Ca2SnS3 (P21/c) was studied in HSE06, where its computed lowest direct bandgap equals 1.79 eV, its computed E_gap with SO coupling equals 1.68 eV, its crystallographic density Dx equals 3.40 g cm⁻³ and its E_hull (compound itself excluded from the hull) equals 36 meV per atom.
cristobalite-type BAsO4 (I-4) was studied in HSE06, where its computed lowest direct bandgap equals 7.42 eV, its crystallographic density Dx equals 3.56 g cm⁻³ and its E_hull (compound itself excluded from the hull) equals -78 meV per atom. As measured, it has a density of 3.642 g/cm³.
tetragonal RbF3 (#141) was studied in HSE06, where its computed lowest direct bandgap equals 4.47 eV.
hexagonal CaAgP (#194) was studied in HSE06, where its computed lowest direct bandgap equals 0.92 eV.
monoclinic Li4ScTaN4 (#10) was studied in HSE06, where its computed lowest direct bandgap equals 2.24 eV.
tetragonal Tl2SeI2Br4 (#87) was studied in HSE06, where its computed lowest direct bandgap equals 2.28 eV.
Within HSE06, chalcopyrite-type NaPN2 is found to have a computed lowest direct bandgap of 6.31 eV and a crystallographic density Dx of 3.17 g cm⁻³.
Nd2Ti2O5S2 (I4/mmm) was studied in HSE06 (remark: 4f levels left out), where its computed lowest direct bandgap equals 2.04 eV.
KBaInAs2 (Cmc21) was studied in HSE06, where its computed lowest direct bandgap equals 0.59 eV and its crystallographic density Dx equals 4.62 g cm⁻³.
Within HSE06, rhombohedral TlGeI3 (#160) is found to have a computed lowest direct bandgap of 1.03 eV.
tetragonal BaMnAsF (#129) was studied in HSE06, where its computed lowest direct bandgap equals 1.86 eV.
orthorhombic K2NiAs2 (#63) was studied in HSE06, where its computed lowest direct bandgap equals 1.41 eV.